a short-circuited Pt(110)/wurtzite AlN(0001)/Pt(110) capacitor (8-cation-plane slab, fcc Pt epitaxially strained to the slab, atomically abrupt contacts, no domain walls) was studied in r2SCAN+rVV10 (remark: not checked against measurements), where its mean out-of-plane polar cation-anion offset in the bulk equals 0.59 Å.
Within r2SCAN+rVV10, a short-circuited Al(111)/wurtzite Al0.67Sc0.33N(0001)/Al(111) capacitor (8 cation planes thick, ordered alloy with zigzag chains of the rarer cation, fcc Al strained to fit the film, abrupt single-domain model, with 1/3 N added for each outermost cation at its top interface, polarized away from the top interface) (remark: not checked against measurements) is found to have a mean out-of-plane polar cation-anion offset in the bulk of 0.50 Å.
Within r2SCAN+rVV10, a shorted capacitor of wurtzite Al0.67Sc0.33N (0001) between N-ended HfN(111) electrodes (8 cation planes thick, ordered alloy with zigzag chains of the rarer cation, rock-salt HfN strained to fit the film, abrupt single-domain model) (remark: not checked against measurements) is found to have a mean out-of-plane polar cation-anion offset in the bulk of 0.50 Å.
a zero-bias junction of FE HfO2(001) (Pca2_1) with Mo-terminated MoN(0001) on both sides (8-cation-layer monodomain film, abrupt interfaces, NiAs-type MoN electrodes strained to match, cubic fluorite as the polarization reference) was studied in r2SCAN+rVV10 (remark: not checked against measurements), where its mean out-of-plane polar cation-anion offset in the bulk equals 0.29 Å.
a shorted capacitor of wurtzite Al0.75Sc0.25N (0001) between Cr(111) electrodes (8 cation planes thick, ordered alloy with zigzag chains of the rarer cation, bcc Cr strained to fit the film, abrupt single-domain model) was studied in r2SCAN+rVV10 (remark: not checked against measurements), where its mean out-of-plane polar cation-anion offset in the bulk equals 0.55 Å.
Within r2SCAN+rVV10, the Pt/o-ZrO2/Pt stack in short circuit ((001)-oriented Pca2_1 film, (111)-oriented metal) (t_FE = 8 cation layers, Pt (fcc) strained to the FE, abrupt interfaces, single domain, P referenced to Fm-3m fluorite) (remark: not checked against measurements) is found to have a mean out-of-plane polar cation-anion offset in the bulk of 0.29 Å.
WZ Al0.75Sc0.25N(0001) between (0001)-oriented zirconium plates with no voltage across them (8 cation layers thick, ordered alloy with zigzag minority-cation chains, hcp Zr strained to match the film, single domain) was studied in r2SCAN+rVV10 (remark: not checked against measurements), where its mean out-of-plane polar cation-anion offset in the bulk equals 0.55 Å.
the Ag/o-ZrO2/Ag stack in short circuit ((001)-oriented Pca2_1 film, (111)-oriented metal) (t_FE = 8 cation layers, Ag (fcc) strained to the FE, abrupt interfaces, single domain, P referenced to Fm-3m fluorite) was studied in r2SCAN+rVV10 (remark: not checked against measurements), where its mean out-of-plane polar cation-anion offset in the bulk equals 0.29 Å.